DFT results

At the r²SCAN+D3(BJ) level, C6H14N4O6 (#14) (+3% biaxial strain parallel to (100)) shows a theoretical band gap of 3.54 eV. At the r²SCAN+rVV10 level, intermetallic YPt2NiGa4 (#166) shows a density of states within about 0.2 eV of the Fermi level of 0.399 states/eV per atom. At the PBEsol level, HfW4Si3C8 (#156) (-1.5% biaxial strain parallel to (0001)) shows a volume of 11.9 Å³/atom. According to r2SCAN, the calcium gold gallium germanide Ca2Au4GaGe3 (#115) has a lattice constant a of 4.321 Å, a lattice constant c of 10.90 Å, a density of 9.425 g/cm³, a mean distance to the nearest neighbour of 2.698 Å, a shortest distance from Au to its first shell of neighbours of 2.489 Å and a longest distance from Au to its first shell of neighbours of 2.623 Å.